monoclinic chromium orthoniobate (space group C2/m, No. 12) by r2SCAN+U => total magnetic moment per atom 0.00 Bohr magnetons per atom